Calculated properties

## triclinic C8H6N2O2S4 (P-1), at 1.5 GPa
PBEsol+D3 results
calculated E_gap: 0.93 eV

## tetragonal VIr4Pd3 (I4/mmm)
PBEsol results
calculated E_gap: 0.00 eV

## cubic CoCuP (F-43m)
PBEsol+DMFT results
calculated E_gap: 0.00 eV

## monoclinic K3Tl3H4F2 (C2)
HSE12s results
calculated E_gap: 0.24 eV

## rhombohedral SnGe4S3Te2 (R3m), +2.4% biaxial strain in the (0001) plane
HSE06 results
calculated E_gap: 0.87 eV

## hexagonal WP (P6_3/mmc)
HSE06 results
calculated E_gap: 0.00 eV
experiment: WP (B31, Pnma): band gap = 0 eV (a metal, no gap)

## orthorhombic ordered CoS0.25Se0.75 (Pmn2_1)
LAK results
calculated E_gap: 0.00 eV

## orthorhombic YWO4 (Cmmm)
PBEsol results
calculated E_gap: 0.00 eV